Computed values

HSE06-D3(BJ)//r2SCAN+rVV10 with a ωB97M-V cluster correction predicts that the etch step (*O)SiF3 + CHF3(g) → *OCHF2 + SiF4(g) (CHF3 breaking the last Si-O back bond; once the site has reacted with 2 HF) on a-SiO2 with a surface fluorine concentration of 4.1 at./nm² (at the Si that starts bonded to F at 1.56, F at 1.57, F at 1.57 and O at 1.60 Å, whose 1.60 Å bond breaks, 1.45 nm² cell) (remark: not checked against measurements; one patch of a glass that a learned potential made; one site of one small amorphous model; the surface is metastable, as it has a lower form) has a ΔE_ads prior to reaction (< 0 when bound) of -0.25 eV, an E(separated products) − E(separated reactants) of 0.12 eV and an E(adsorbed products) − E(separated reactants) of -0.15 eV.